Simulation summary

cubic MgNi<sub>2</sub>Sb in Fm-3m, #225; r2SCAN; crystal density: 7.67 g/cm³; formation energy with respect to competing phases: 130 meV/atom; cohesive energy (E<sub>coh</sub>): 3.58 eV atom⁻¹; DOS(E<sub>F</sub>): 0.39 per eV per atom
orthorhombic Ti<sub>3</sub>N<sub>2</sub> in Fddd, #70; r2SCAN; crystal density: 5.06 g/cm³; formation energy with respect to competing phases: 3 meV/atom; cohesive energy (E<sub>coh</sub>): 6.40 eV atom⁻¹; DOS(E<sub>F</sub>): 0.49 per eV per atom
hexagonal Zr<sub>12</sub>Pb<sub>5</sub>C<sub>8</sub> in P6<sub>3</sub>/mmc, #194; r2SCAN; crystal density: 8.50 g/cm³; formation energy with respect to competing phases: 21 meV/atom; cohesive energy (E<sub>coh</sub>): 6.57 eV atom⁻¹; DOS(E<sub>F</sub>): 0.27 per eV per atom
rhombohedral KNa<sub>3</sub>GeNb<sub>2</sub>TeO<sub>12</sub> in R3, #146; r2SCAN; crystal density: 4.37 g/cm³; formation energy with respect to competing phases: 38 meV/atom; cohesive energy (E<sub>coh</sub>): 5.04 eV atom⁻¹